Q: What does PBEsol give for S_N (site 2 of 2) in Hf5C2N3 (C2/m) (sublattice concentration 1/9) (remark: doubtful: it includes the strain energy of another functional's geometry)?
A: The substitutional energy is 2.06 eV.

Task: estimate the LDA result for B substituting for Si in SiC (I-4m2) (under -1.2% of biaxial strain in the (001) plane, 1 in 16) (remark: doubtful: it includes the strain energy of another functional's geometry).
Answer: substitutional energy 2.44 eV

Task: estimate the PBE+D3(BJ) result for As_Se (5-fold site) in Sb4S3Se3 (Pmc21) (sublattice concentration 1/12).
Answer: substitutional energy 1.48 eV

Task: estimate the PBE+D3(BJ) result for Si substituting for As in As (Cmce) (1 in 24).
Answer: substitutional energy 0.62 eV

Task: estimate the LDA result for Al substituting for Ge (site 5 of 5) in GeC (Cm) (1 in 15) (remark: doubtful: it includes the strain energy of another functional's geometry).
Answer: substitutional energy 0.33 eV

Task: estimate the PBE result for Se_C (site 3 of 3) in Hf2CN (C2) (sublattice concentration 1/9) (remark: doubtful).
Answer: substitutional energy 2.88 eV

Task: estimate the PBEsol result for P substituting for S (site 4 of 4) in HfTiS4 (Pc) (1 in 16) (remark: doubtful: it includes the strain energy of another functional's geometry).
Answer: substitutional energy 1.93 eV

Q: What does rVV10 give for Y_Zr in baddeleyite (ZrO2) (sublattice concentration 1/8) (remark: doubtful: it includes the strain energy of another functional's geometry)?
A: The substitutional energy is 2.18 eV.